Calculated properties

GaSe₂ (space group No. 2)
functional: r2SCAN+rVV10
mean atoms-in-molecules (AIM) basin volume for Ga: 14.5 Å^3
mean atoms-in-molecules (AIM) basin volume for Se: 31.2 Å^3

La₇Co₂Bi₃ (space group No. 65)
functional: r2SCAN+rVV10
mean atoms-in-molecules (AIM) basin volume for La: 25.7 Å^3
mean atoms-in-molecules (AIM) basin volume for Co: 19.4 Å^3
mean atoms-in-molecules (AIM) basin volume for Bi: 46.9 Å^3

EuPd₂Si₂ (space group No. 139)
functional: r2SCAN meta-GGA
mean atoms-in-molecules (AIM) basin volume for Eu: 18.1 Å^3
mean atoms-in-molecules (AIM) basin volume for Pd: 19.2 Å^3
mean atoms-in-molecules (AIM) basin volume for Si: 16.2 Å^3

InTe2 (space group C2/m)
functional: r2SCAN+rVV10
mean atoms-in-molecules (AIM) basin volume for In: 20.9 Å^3
mean atoms-in-molecules (AIM) basin volume for Te: 38.4 Å^3

BiPaMoO₆ (space group No. 163)
functional: r2SCAN meta-GGA
mean atoms-in-molecules (AIM) basin volume for Bi: 18.5 Å^3
mean atoms-in-molecules (AIM) basin volume for Pa: 16.1 Å^3
mean atoms-in-molecules (AIM) basin volume for Mo: 10.5 Å^3
mean atoms-in-molecules (AIM) basin volume for O: 14.4 Å^3

CaAu₄Al₈Si (space group No. 99)
functional: r2SCAN meta-GGA
mean atoms-in-molecules (AIM) basin volume for Ca: 14.1 Å^3
mean atoms-in-molecules (AIM) basin volume for Au: 37.5 Å^3
mean atoms-in-molecules (AIM) basin volume for Al: 8.1 Å^3
mean atoms-in-molecules (AIM) basin volume for Si: 30.3 Å^3

MnSnTeO₆ (space group No. 150)
functional: r2SCAN+U
mean atoms-in-molecules (AIM) basin volume for Mn: 10.2 Å^3
mean atoms-in-molecules (AIM) basin volume for Sn: 10.1 Å^3
mean atoms-in-molecules (AIM) basin volume for Te: 8.4 Å^3
mean atoms-in-molecules (AIM) basin volume for O: 13.2 Å^3

SnNb(PO₄)₂ (space group No. 12)
functional: r2SCAN meta-GGA
mean atoms-in-molecules (AIM) basin volume for Sn: 20.7 Å^3
mean atoms-in-molecules (AIM) basin volume for Nb: 10.5 Å^3
mean atoms-in-molecules (AIM) basin volume for P: 2.9 Å^3
mean atoms-in-molecules (AIM) basin volume for O: 15.7 Å^3

Sc₂Pd₂BiSb (space group No. 6)
functional: r2SCAN meta-GGA
mean atoms-in-molecules (AIM) basin volume for Sc: 12.0 Å^3
mean atoms-in-molecules (AIM) basin volume for Pd: 23.3 Å^3
mean atoms-in-molecules (AIM) basin volume for Bi: 31.3 Å^3
mean atoms-in-molecules (AIM) basin volume for Sb: 29.5 Å^3

MnCo4Zn2 (space group Cmmm)
functional: r2SCAN meta-GGA
mean atoms-in-molecules (AIM) basin volume for Mn: 10.9 Å^3
mean atoms-in-molecules (AIM) basin volume for Co: 11.8 Å^3
mean atoms-in-molecules (AIM) basin volume for Zn: 14.5 Å^3

PbTiO3 (space group Imma)
functional: r2SCAN meta-GGA
mean atoms-in-molecules (AIM) basin volume for Pb: 18.5 Å^3
mean atoms-in-molecules (AIM) basin volume for Ti: 6.8 Å^3
mean atoms-in-molecules (AIM) basin volume for O: 11.9 Å^3

Mg4Pd5In (space group P4/mmm)
functional: r2SCAN meta-GGA
mean atoms-in-molecules (AIM) basin volume for Mg: 5.5 Å^3
mean atoms-in-molecules (AIM) basin volume for Pd: 24.5 Å^3
mean atoms-in-molecules (AIM) basin volume for In: 16.2 Å^3